Computed values

crystal & symmetry & method & energy of mixing from K3Ag3Sb2 and Rb3Ag3Sb2 in the R-3m structure [meV/atom] \\
\hline
Ag$_{3}$K$_{2}$RbSb$_{2}$ & R$\bar{3}$m & rev-vdW-DF2 & -13.10 \\